Simulation summary

Compound	System	Theory	Remark	Result
Ru(10-10) with a terrace F density of 9.8 per nm²	etch step *RuO2 + *F → RuO2F(g) (the Ru is an adatom, and takes F from the terrace), 0.92 nm² surface cell	RPBE//r2SCAN+rVV10	not checked against measurements; its electronic state is in doubt; r2SCAN+rVV10's magnetism here may be an artefact	ΔE‡ 0.04 eV; reverse activation barrier relative to the adsorbed products 0.05 eV
a-CaMgSi$_2$O$_6$	reaction Ca-O + NH3 → Ca-NH2 + H-O of one molecule with one Ca-O bond, single typical site, bond length 2.41 Å, first shell of target Ca: 7 O, of leaving O: 1 Si and 3 Ca, angles to the bond at O: 98°, 101°, 161°	rev-vdW-DF2 on r2SCAN+rVV10 geometries	barely checked against measurements; a learned potential made the glass; other bonds change too; probably about 0.2 eV too low, to judge by coupled cluster on molecules; the search is unsure in glasses with a metal; the attacked bond doesn't fully break	energy barrier relative to the most stable pre-reaction complex at the bond 1.36 eV
bare hexagonal La2O3(0001)	etch step *OH + *OH → *O + H2O(g) (H2O forming from OH and a neighbouring OH; once the site has reacted with 2 HBr), 1.20 nm² cell	rev-vdW-DF2//r2SCAN+rVV10	not checked against measurements; the initial surface may have a lower form	kinetic barrier 1.07 eV
amorphous SiO2 with 4.1 OH per nm²	reaction O-H* + O-VO(OiPr)2* → (O)2VO(OiPr)* + iPrOH (later ligand exchange; following O-H* + VO(OiPr)3 → O-VO(OiPr)2* + iPrOH; the grafted V is bonded to one O of the surface), 1.45 nm² cell	rev-vdW-DF2//r2SCAN+rVV10	r2SCAN+rVV10 missed its lab check on barriers; one patch of a glass that a learned potential made	forward reaction barrier, E$_a$,fwd 0.72 eV; E$_a$,rev (from adsorbed products) 0.16 eV; overall reaction barrier, maximum energy rise from any state to a subsequent state, including product desorption 1.16 eV
Ge(110):H (1 H per top Ge)	etch step (*Ge)(*GeH)2Ge• + C2F6(g) → (*Ge)(*GeH)2GeF + CF3(CF2)(g) (the dangling bond taking F from C2F6), 1.36 nm² surface cell	r2SCAN+rVV10	this method missed its lab check on barriers; semilocal DFT tends to lower or remove radicals' barriers	activation energy from the adsorbed state 1.26 eV; energy of the transition state with respect to the infinitely separated reactants 1.06 eV; E$_a$,rev (from adsorbed products) 0.89 eV; effective barrier (largest energy rise from an earlier to a later state along the pathway, including desorption) 1.26 eV
Si(110):H (1 H per top Si)	etch step H2O2(g) → H2O (near the surface, with no covalent bond to it) + O (on the site's own Si and its neighbour Si), with the surface's Si-Si parted (the first reaction of H2O2 near the Si-Si back bond of (*Si)(*SiH)SiF2; once the site has reacted with 1 HF), 1.25 nm² surface cell	HSE06-D3(BJ)//r2SCAN+rVV10 with a CCSD(T) cluster correction	r2SCAN+rVV10 missed its lab check on barriers; another bond may react more easily	activation energy from the adsorbed state 0.69 eV; energy of the transition state with respect to the infinitely separated reactants 0.39 eV; back-reaction barrier 6.18 eV
(10-14) facet of MgCl$_2$	ligand transfer Cl* + Ga(CH3)3 → CH3* + GaCl(CH3)2, which hands CH3 to a top Mg atom (originally bonded to 5 Cl), 1.56 nm² surface cell	RPBE//r2SCAN+rVV10	r2SCAN+rVV10 missed its lab check on barriers; no saddle was found	activation energy from the adsorbed state 0.82 eV; overall activation energy with desorption included, taken as the largest climb from any state to a later one 1.07 eV
(0001)-oriented 4H-SiC in which every outermost silicon atom carries one hydrogen atom	etch step (*C)3Si• + HF(g) → (*C)3SiF + H(g) (the dangling bond taking F from HF), 0.98 nm² surface cell	r2SCAN+rVV10	this method missed its lab check on barriers; a lower path may exist; on the hexagonally stacked one of this polytype's two terraces; semilocal DFT tends to lower or remove radicals' barriers	activation energy from the adsorbed state 0.89 eV; energy of the transition state with respect to the infinitely separated reactants 0.68 eV; E$_a$,rev (from adsorbed products) 1.25 eV
O(2×1)/Mo(110) (θ = 0.50 ML, threefold hollow)	reaction SiH3(NiPr2) → SiH3* + NiPr2* (dissociative adsorption), 1.12 nm² surface cell	rev-vdW-DF2//r2SCAN+rVV10	r2SCAN+rVV10 missed its lab check on barriers; a barrierless path may exist; a lower path may exist	activation energy from the adsorbed state 1.24 eV; E$_{TS}$ − E(separated reactants) 0.70 eV; reverse barrier height E$_b$,rev 0.78 eV; maximum uphill energy along the reaction pathway, from any state to any later one 1.24 eV
amorphous ZrSiO4	reaction Si-O + NH3 → Si-NH2 + H-O of one molecule with one Si-O bond, at the bond with the lowest transition state found	r2SCAN on r2SCAN+rVV10 geometries	barely checked against measurements; a learned potential made the glass; probably about 0.2 eV too low, to judge by coupled cluster on molecules; the search is unsure in glasses with a metal; a higher saddle may lie on the way; includes the molecule's move from another atom, where it may react more easily	energy barrier relative to the most stable pre-reaction complex at the bond 1.15 eV
bare Rh(111)	reaction Et* → CH2=CH2* + H* (ligand's decomposition on a metal; following C2H6 → Et* + H), 0.99 nm² cell	rev-vdW-DF2//r2SCAN+rVV10	its electronic state is in doubt; r2SCAN+rVV10's magnetism here may be an artefact	forward reaction barrier, E$_a$,fwd 0.38 eV; reverse barrier height E$_b$,rev 0.63 eV
otherwise uncovered Si$_{0.5}$Ge$_{0.5}$(001)-2×1, commensurate with the silicon lattice at −2.0% strain	reaction SnH2* → SnH* + H* (decomposition of an adsorbed fragment; the group's H moves to a surface Ge atom that is bonded to its site) bridging neighbouring atoms of two dimers in one row (Si and Si), 2.36 nm² surface cell	RPBE//r2SCAN+rVV10	r2SCAN+rVV10 missed its lab check on barriers; a state with two lone dangling bonds may have a lower, spin-polarized form; one random arrangement of the alloy	forward reaction barrier, E$_a$,fwd 0.57 eV; reverse barrier height E$_b$,rev 0.68 eV
clean InAs(001) β2(2×4)	reaction AsH3(g) → AsH2* + H* (dissociative adsorption; AsH2 goes to the In atom and H to the As atom) at a threefold atom at the trench's edge and the dimer atom that it bears (bare In and bare As), 2.96 nm² surface cell	RPBE//r2SCAN+rVV10	r2SCAN+rVV10 missed its lab check on barriers	activation energy from the adsorbed state 0.91 eV; E$_{TS}$ − E(separated reactants) 0.93 eV; reverse barrier height E$_b$,rev 1.17 eV
chlorinated (110) surface of rutile TiO$_2$ bearing 2.6 Cl/nm² at terminal sites and 2.6 Cl/nm² at bridging sites	etch step *TiCl + HF(g) → *TiCl-F + H (on 1 O) (HF splitting its H-F bond), 1.15 nm² surface cell	r2SCAN+rVV10	not checked against measurements; a barrierless path may exist; a higher saddle may lie on the way; includes the strain of a crowded layer; sensitive to the slab's thickness; the saddle covers only a later part of the step; the saddle may be that of another motion	activation energy from the adsorbed state 0.33 eV; E$_{TS}$ − E$_{separated}$ reactants -0.67 eV
CuCl(110)	ligand transfer Cl* + Sn(acac)2 → acac* + SnCl(acac), which hands acac to a top Cu atom (originally bonded to 3 Cl), 1.60 nm² cell	rev-vdW-DF2//r2SCAN+rVV10	r2SCAN+rVV10 missed its lab check on barriers; a higher saddle may lie on the way; a lower path may exist; the saddle may be that of another motion; the whole slab distorted, so it may not be the real surface	activation energy from the adsorbed state 1.31 eV; E$_{TS}$ − E$_{separated}$ reactants 0.29 eV; reverse activation barrier relative to the adsorbed products 0.64 eV
AlN(10-10) surface with every top-layer Al capped by one NH$_2$ and every top-layer N capped by one H	reaction N-H* + SiH3(NiPr2) → N-SiH3* + HNiPr2 (first ligand exchange), 0.93 nm² surface cell	RPBE//r2SCAN+rVV10	r2SCAN+rVV10 missed its lab check on barriers; a higher saddle may lie on the way	forward barrier, highest climb from a minimum to a saddle point 1.51 eV; E$_{TS}$ − E(separated reactants) 1.90 eV; E$_a$,rev (largest minimum-to-saddle rise) 1.54 eV
β-Si3N4(0001) with 6.0 NH2 and 6.0 NH per nm²	reaction N-H* + Ti(OEt)4 → N-Ti(OEt)3* + EtOH (first ligand exchange), 1.50 nm² cell	r2SCAN+rVV10	this method missed its lab check on barriers	activation energy from the adsorbed state 0.67 eV; barrier height measured from the separated reactants -0.45 eV; activation barrier for the reverse reaction, starting from the adsorbed products 0.15 eV; effective barrier with desorption included (largest climb from any state to a later one along the reaction path) 1.20 eV
(110) facet of α-PdCl$_2$	ligand transfer Cl* + Zn(C2H5)2 → C2H5* + ZnCl(C2H5), which hands C2H5 to a top Pd atom (originally bonded to 4 Cl), 1.55 nm² surface cell	r2SCAN+rVV10	this method missed its lab check on barriers	activation energy from the adsorbed state 0.71 eV; E$_{TS}$ − E$_{separated}$ reactants -0.03 eV; reverse activation barrier relative to the adsorbed products 1.13 eV; overall activation energy with desorption included, taken as the largest climb from any state to a later one 0.87 eV
amorphous Si4O5N2	reaction Si-O + HCl → Si-Cl + H-O of one molecule with one Si-O bond, at the bond with the lowest transition state found	PBE0-D3(BJ) on r2SCAN+rVV10 geometries	barely checked against measurements; a learned potential made the glass; probably about 0.2 eV too low, to judge by coupled cluster on molecules	energy barrier relative to the most stable pre-reaction complex at the bond 0.55 eV
bare GaSb(110) surface	reaction Zn(C2H5)2(g) → ZnC2H5* + C2H5* (dissociative adsorption; ZnC2H5 goes to the Sb atom and C2H5 to the Ga atom) at two bonded surface atoms (bare Ga and bare Sb), 1.58 nm² surface cell	r2SCAN+rVV10	this method missed its lab check on barriers	activation energy from the adsorbed state 0.09 eV; E$_{TS}$ − E(separated reactants) -0.79 eV; reverse barrier height E$_b$,rev 0.55 eV; maximum uphill energy along the reaction pathway, from any state to any later one 0.09 eV
hydroxylated monoclinic ZrO2(001), with 7.5 bridging OH per nm²	reaction O-Zr(NMe2)3* + H2O → O-Zr(NMe2)2(OH)* + HNMe2 (co-reactant's ligand exchange; following O-H* + Zr(NMe2)4 → O-Zr(NMe2)3* + HNMe2; the grafted Zr is bonded to two O and one OH of the surface), 1.07 nm² cell	rev-vdW-DF2//r2SCAN+rVV10	r2SCAN+rVV10 missed its lab check on barriers; a higher saddle may lie on the way; a lower path may exist; the barrier may be largely the molecule's release from another site	activation energy from the adsorbed state 0.65 eV; barrier height measured from the separated reactants -0.17 eV; activation barrier for the reverse reaction, starting from the adsorbed products 1.08 eV
(11-20) facet of α-AlF$_3$	ligand transfer F* + AlCl(CH3)2 → Cl* + AlF(CH3)2, which hands Cl to a top Al atom (originally bonded to 5 F), 1.39 nm² surface cell	RPBE//r2SCAN+rVV10	r2SCAN+rVV10 missed its lab check on barriers; a higher saddle may lie on the way; a lower path may exist	activation energy from the adsorbed state 0.39 eV; E$_{TS}$ − E$_{separated}$ reactants -0.53 eV; reverse activation barrier relative to the adsorbed products 0.28 eV
bare InP(110) surface	reaction Ga(C2H5)3(g) → Ga(C2H5)2* + C2H5* (dissociative adsorption; Ga(C2H5)2 goes to the P atom and C2H5 to the In atom) at two top atoms that face each other across a trough (bare In and bare P), 1.47 nm² surface cell	rev-vdW-DF2//r2SCAN+rVV10	r2SCAN+rVV10 missed its lab check on barriers	activation energy from the adsorbed state 0.10 eV; E$_{TS}$ − E(separated reactants) -1.17 eV; reverse barrier height E$_b$,rev 0.06 eV; maximum uphill energy along the reaction pathway, from any state to any later one 0.10 eV
a-GeSe	reaction Ge-Se + CH3OH → Ge-OCH3 + H-Se of one molecule with one Ge-Se bond, at one 2.58 Å bond picked as typical, with the attacked Ge bonded to 2 Se and 1 Ge, and the leaving Se to 3 Ge at angles of 92° and 93° to the bond	r2SCAN+rVV10	barely checked against measurements; a learned potential made the glass; other bonds change too; probably about 0.2 eV too low, to judge by coupled cluster on molecules	energy barrier relative to the most stable pre-reaction complex at the bond 1.94 eV
NiCl2(10-14)	ligand transfer Cl* + Ga(CH3)3 → CH3* + GaCl(CH3)2, which hands CH3 to a top Ni atom (originally bonded to 5 Cl), 1.44 nm² cell	HSE06-D3(BJ)//r2SCAN+rVV10	r2SCAN+rVV10 missed its lab check on barriers; a higher saddle may lie on the way; a lower path may exist; the saddle may be that of another motion	activation energy from the adsorbed state 1.22 eV; E$_{TS}$ − E$_{separated}$ reactants 0.44 eV; reverse activation barrier relative to the adsorbed products 0.02 eV
fluorinated wurtzite ZnO(10-10), with 11.9 F per nm²	ligand transfer F* + Htfac → tfac* + HF (tfac = trifluoroacetylacetonate), which hands tfac to a top Zn atom (originally bonded to 4 F and 1 O), 1.34 nm² cell	r2SCAN+rVV10	this method missed its lab check on barriers; a higher saddle may lie on the way; the barrier may be largely the molecule's release from another site; the surface is metastable, as it has a lower form	activation energy from the adsorbed state 0.49 eV; E$_{TS}$ − E$_{separated}$ reactants -0.63 eV; reverse activation barrier relative to the adsorbed products 0.22 eV; overall activation energy with desorption included, taken as the largest climb from any state to a later one 0.72 eV
diamond(001)-2×1 with H on all other surface sites	reaction H(g) + F* → HF(g) (abstraction by a radical) at a surface C atom, next to an H-covered C atom, in-plane cell area 1.01 nm²	rev-vdW-DF2//r2SCAN+rVV10	r2SCAN+rVV10 missed its lab check on barriers	activation energy from the adsorbed state 0.72 eV; E$_{TS}$ − E(separated reactants) 0.65 eV; E$_a$,rev (from adsorbed products) 1.90 eV; overall reaction barrier, maximum energy rise from any state to a subsequent state, including product desorption 0.72 eV
clean InN(10-10)	reaction N2H4(g) → N2H3* + H* (dissociative adsorption; N2H3 goes to the In atom and H to the N atom) at two top atoms that face each other across a trough (bare In and bare N), 1.61 nm² cell	HSE06-D3(BJ)//r2SCAN+rVV10	r2SCAN+rVV10 missed its lab check on barriers	activation energy from the adsorbed state 0.16 eV; E$_{TS}$ − E(separated reactants) -1.65 eV; reverse barrier height E$_b$,rev 0.74 eV
a-GeSe$_2$	reaction Se-Se + HBr → Se-Br + H-Se of one molecule with one Se-Se bond, one bond chosen as typical (2.35 Å), attacked Se coordinated by 1 Se and 1 Ge, leaving Se by 1 Se and 1 Ge, angle to the bond 91°	r2SCAN on r2SCAN+rVV10 geometries	barely checked against measurements; a learned potential made the glass; probably about 0.2 eV too low, to judge by coupled cluster on molecules	energy barrier relative to the most stable pre-reaction complex at the bond 1.29 eV
bare Pt(111)	reaction Ti(NMe2)4 → Ti(NMe2)3* + NMe2* (dissociative adsorption), 1.07 nm² cell	rev-vdW-DF2//r2SCAN+rVV10	r2SCAN+rVV10 missed its lab check on barriers; a higher saddle may lie on the way; its electronic state is in doubt; other bonds change too; the saddle covers only a later part of the step	activation energy from the adsorbed state 0.70 eV; E$_{TS}$ − E(separated reactants) -2.10 eV; maximum uphill energy along the reaction pathway, from any state to any later one 0.70 eV
bare α-Al2O3(0001)	ligand transfer O* + TiF4 → O-TiF3* + F*, which hands F to a top Al atom (originally bonded to 3 O), 1.37 nm² cell	r2SCAN+rVV10	not checked against measurements; a higher saddle may lie on the way	activation energy from the adsorbed state 0.14 eV; E$_{TS}$ − E$_{separated}$ reactants -4.42 eV; transition-state energy relative to the final state, E$_{TS}$ − E$_{FS}$ 0.12 eV
a-WO$_3$	reaction W-O + H2S → W-SH + H-O of one molecule with one W-O bond, for one representative 2.02 Å W–O bond, attacked W coordinated by 5 O, leaving O by 2 W, W–O–W angle 170°	PBE0-D3(BJ) on r2SCAN+rVV10 geometries	barely checked against measurements; a learned potential made the glass; other bonds change too; its cells are open ones, with large voids; probably about 0.2 eV too low, to judge by coupled cluster on molecules; the search is unsure in glasses with a metal; the attacked bond doesn't fully break	energy barrier relative to the most stable pre-reaction complex at the bond 1.05 eV